Calculated properties

r2SCAN on HSE06 geometries gives the Zn_{Si}–Zn_{Si} complex in diamond cubic Si (charge -1, spin 1/2, about C2h symmetry, nucleus: Si with 4 Si at 2.34 to 2.36 Å, 3.8 Å from the atom with the most spin, mean of 4 alike) (remark: probably depends on the cell's size) a Voronoi atomic spin population ρ of 0.011 electrons. r2SCAN on HSE06 geometries predicts that the O_{i}–V_{Si} complex in 4H-SiC (space group P6_3mc) (4H polytype, charge -1, spin 1/2, on the hexagonal site of Si, about Cs symmetry, nucleus: C with 3 Si at 1.82 to 1.84 Å, with the most spin) has a Voronoi atomic spin population ρ of 0.658 electrons. PBEsol on HSE06 geometries gives the F_{i}–As_{Si} complex in alpha-quartz SiO2 (charge +1, spin 1/2, about C1 symmetry, nucleus: F with 1 O at 1.93 Å, part of the defect and with the most spin) a Voronoi atomic spin population ρ of 0.471 electrons. HSE06 gives C_{i} in baddeleyite-type HfO2 (charge -1, spin 1/2, about C1 symmetry, nucleus: Hf with 7 O at 2.04 to 2.28 Å and 1 C at 2.51 Å, 2.51 Å from the atom with the most spin) (remark: this charge is never the stable one) a Voronoi atomic spin population ρ of 0.072 electrons, a p-projected spin magnetization within the atom's PAW sphere of 0.001 electrons and a d-orbital spin population in the atom's PAW sphere of 0.062 electrons. DD-PBE0 on HSE06 geometries gives Mg on Si's site in beta-Si3N4 (space group P63/m) (charge -1, spin 1/2, about Cs symmetry, nucleus: Si with 4 N at 1.73 Å, 4.17 Å from the atom with the most spin, mean of 2 alike) a Voronoi atomic spin population ρ of 0.000 electrons.